| formula | space group | case | theory | remark | result |
|---|---|---|---|---|---|
| GaAs | - | H$_{i}$ defect, charge state -1 | HSE06 | from a small supercell, whose images affect the defect strongly | distance between H and its nearest Ga neighbour 1.68 Å; H–Ga stretching force constant for the nearest Ga atom 6.1 eV/Å²; hydrogen–gallium separation for the 2nd through 4th closest neighboring gallium atoms 2.47 Å; H–Ga stretching force constant for the 2nd to 4th nearest Ga atoms -0.6 eV/Å²; hydrogen–arsenic distance for the 3 closest arsenic neighbors 2.88 Å; harmonic hydrogen–arsenic stretch constant for the 3 closest arsenic atoms 0.6 eV/Å² |
| wurtzite GaN | P63mc | interstitial H, charge -1 | PBEsol | - | hydrogen–gallium distance for the 3 closest gallium neighbors 1.84 Å; harmonic hydrogen–gallium stretch constant for the 3 closest gallium atoms 1.2 eV/Å²; hydrogen–nitrogen distance for the 3 closest nitrogen neighbors 2.30 Å; harmonic hydrogen–nitrogen stretch constant for the 3 closest nitrogen atoms 2.6 eV/Å²; d(H–N) for the 4th–6th nearest N atoms 2.37 Å; bond-stretching force constant k between H and its 4th through 6th closest N atoms 2.9 eV/Å² |
| GaP | - | H$_{P}$ defect, q = +2, with off-site relaxation of the hydrogen atom | PBEsol | - | distance r(H–Ga) to the nearest Ga (counting atoms neighbouring H or its initial position) 1.66 Å; H–Ga distance for the 2nd to 4th nearest Ga atoms among the neighbors of H and of its initial site 3.03 Å |